Computed values

Q: What does DFT (r2SCAN) give for K2HgZn2H6 (P-1)?
A: The hole mass (at 17° from the normal to the bc plane) is 0.57 m_e, the hole mass (at 8° from [1−1−1]) is 2.4 m_e and the hole mass (at 4° from [01−1]) is 8.5 m_e.

Task: estimate the DFT (r2SCAN) result for Zr3BP (Cmcm).
Answer: resistivity times mean free path along worst axis 24.5 ×10⁻¹⁶ Ω m²

Q: What does DFT (r2SCAN) give for Au3GaBi2 (Imm2)?
A: The resistivity times mean free path along worst axis is 14.2 ×10⁻¹⁶ Ω m².

Task: estimate the DFT (r2SCAN) result for Ca2MgScSe4 (P2/m).
Answer: mean Bader basin volume (Ca) 13.6 Å³, mean Bader basin volume (Mg) 6.2 Å³, mean Bader basin volume (Sc) 11.8 Å³ and mean Bader basin volume (Se) 34.7 Å³

Q: What does DFT (r2SCAN) give for Fe2Pd4Pt3 (C2/m)?
A: The elastic constant (C46) is 0.8 GPa.

Task: estimate the DFT (r2SCAN) result for Ca2Ir4Ge3Si (P-4m2).
Answer: plasma frequency 4.09 eV, rms Fermi velocity 5.37 ×10⁵ m/s, resistivity times mean free path 17.0 ×10⁻¹⁶ Ω m², lowest plasma frequency 2.07 eV, highest plasma frequency 4.79 eV and resistivity times mean free path along best axis 12.8 ×10⁻¹⁶ Ω m²

Task: estimate the r²SCAN+rVV10 shifted to the HSE06 gap result for HgAlTeBr (P3m1).
Answer: refractive index at long wavelengths 2.37, electronic permittivity 5.60, refractive index at 589 nm 2.56, birefringence at long wavelengths 0.052, birefringence at 589 nm 0.089 and Abbe number 8.2

Task: estimate the DFT (r2SCAN) result for ScTa2B6 (P6/mmm).
Answer: shear modulus 243 GPa, Young's modulus 565 GPa, Poisson ratio 0.16, density 9.41 g/cm³, hydrostatic bulk modulus 277 GPa and universal anisotropy index 0.18

Task: estimate the DFT (r2SCAN) result for W2AlSi3 (P4mm).
Answer: shear modulus 158 GPa, Young's modulus 381 GPa, Poisson ratio 0.21, density 9.59 g/cm³, hydrostatic bulk modulus 216 GPa and universal anisotropy index 1.1

Task: estimate the DFT (r2SCAN) result for PaNbO5 (P222_1).
Answer: formation energy -3.38 eV per atom

Q: What does DFT (r2SCAN) give for HfTi3Zn2 (P4mm)?
A: The interband ε2 (0.5 eV) is 18, the interband ε2 (0.75 eV) is 20, the interband ε2 (1 eV) is 29, the interband ε2 (1.25 eV) is 26, the interband ε2 (1.5 eV) is 27 and the interband ε2 (2 eV) is 28.

Q: What does DFT (r2SCAN) give for HfTiSbAs (P-6m2)?
A: The mean Bader charge (Hf) is 1.60 e, the mean Bader charge (Ti) is 1.37 e, the mean Bader charge (Sb) is -1.24 e and the mean Bader charge (As) is -1.73 e.